Computed values

1. reaction CH3C(C)CH* → CH3CC* + CH* on θ-CuAl2(101): non-spin-polarized r²SCAN+rVV10//rev-vdW-DF2 (remark: the same calculation in rev-vdW-DF2 missed its lab check; these minima needn't be the lowest) forward barrier from the local minimum just before the transition state 1.141 eV, reverse barrier from the local minimum just after the transition state 0.335 eV
2. reaction CH2NH* → CH2N* + H* on C54-TiSi2(131): non-spin-polarized r²SCAN+rVV10//rev-vdW-DF2 (remark: the same calculation in rev-vdW-DF2 missed its lab check; these minima needn't be the lowest) forward barrier from the local minimum just before the transition state 1.243 eV, reverse barrier from the local minimum just after the transition state 0.532 eV